Calculated properties

1. Pb2ZrTiO6 (space group R3m, No. 160), Pt(Ti) center: r2SCAN meta-GGA (remark: this charge state isn't settled) Bader charge of the Pt atom in charge state +4 1.87 e